{"compound": "CuFS2", "space_group": "C2221, No. 20", "method": "r²SCAN + spin-orbit coupling", "remark": "The undoped crystal's own electrons and holes change the coefficient by 10 μV/K or more up to 10²¹ per cm³ at 300 K, up to 10²¹ at 600 K and up to 10²¹ at 900 K, and the second set's often at heavier doping and lower temperature too. Those values, of which some even have their sign reversed, hang on the overlap, and on giving electrons and holes the same relaxation time. r2SCAN can close a real gap. HSE06 gives these bands no gap", "undoped Seebeck coefficient (c, 300 K) [μV/K]": -16, "undoped Seebeck coefficient (c, 600 K) [μV/K]": -31, "undoped Seebeck coefficient (c, 900 K) [μV/K]": -44}
{"compound": "P3Tc", "space_group": "Pnma, No. 62", "method": "HSE06 + spin-orbit coupling", "undoped Seebeck coefficient (600 K) [μV/K]": -118, "undoped Seebeck coefficient (900 K) [μV/K]": -76}
{"compound": "AgBiYb", "space_group": "P63mc, No. 186", "method": "r²SCAN + spin-orbit coupling", "remark": "The undoped crystal's own electrons and holes change the coefficient by 10 μV/K or more up to 10²¹ per cm³ at 300 K, up to 10²¹ at 600 K and up to 10²¹ at 900 K, and the second set's often at heavier doping and lower temperature too. Those values, of which some even have their sign reversed, hang on the overlap, and on giving electrons and holes the same relaxation time. r2SCAN can close a real gap", "undoped Seebeck coefficient (a, 300 K) [μV/K]": -61, "undoped Seebeck coefficient (a, 600 K) [μV/K]": -78, "undoped Seebeck coefficient (a, 900 K) [μV/K]": -81, "undoped Seebeck coefficient (c, 300 K) [μV/K]": -42, "undoped Seebeck coefficient (c, 600 K) [μV/K]": -73, "undoped Seebeck coefficient (c, 900 K) [μV/K]": -92}
{"compound": "SrTeS2", "space_group": "C2/c", "method": "HSE06 + spin-orbit coupling", "undoped Seebeck coefficient (900 K) [μV/K]": -588}
{"compound": "Al2As4CaSr2", "space_group": "C2/m, No. 12", "method": "r²SCAN + spin-orbit coupling", "remark": "The undoped crystal's own electrons and holes change the coefficient by 10 μV/K or more up to 10¹⁸ per cm³ at 600 K and up to 10¹⁹ at 900 K, and the second set's often at heavier doping and lower temperature too. Those values, of which some even have their sign reversed, hang on the gap, and on giving electrons and holes the same relaxation time. r2SCAN usually makes a gap too narrow. HSE06 gives these bands a gap of 0.78 eV", "undoped Seebeck coefficient (third, 300 K) [μV/K]": 225, "undoped Seebeck coefficient (third, 600 K) [μV/K]": 168, "undoped Seebeck coefficient (third, 900 K) [μV/K]": 138}
{"compound": "AsCdGaS", "space_group": "R3m, No. 160", "method": "HSE06 + spin-orbit coupling", "undoped Seebeck coefficient (900 K) [μV/K]": -493}
{"compound": "AsNbSi", "space_group": "P4/nmm, No. 129", "method": "r²SCAN + spin-orbit coupling", "remark": "The undoped crystal's own electrons and holes change the coefficient by 10 μV/K or more up to 10²¹ per cm³ at 300 K, up to 10²¹ at 600 K and up to 10²¹ at 900 K, and the second set's often at heavier doping and lower temperature too. Those values, of which some even have their sign reversed, hang on the overlap, and on giving electrons and holes the same relaxation time. r2SCAN can close a real gap. HSE06 gives these bands no gap", "undoped Seebeck coefficient (300 K) [μV/K]": 4, "undoped Seebeck coefficient (600 K) [μV/K]": -6, "undoped Seebeck coefficient (900 K) [μV/K]": -10}
{"compound": "As4Ga2MgSi", "space_group": "I-42m, No. 121", "method": "r²SCAN + spin-orbit coupling", "undoped Seebeck coefficient (600 K) [μV/K]": -589, "undoped Seebeck coefficient (900 K) [μV/K]": -395}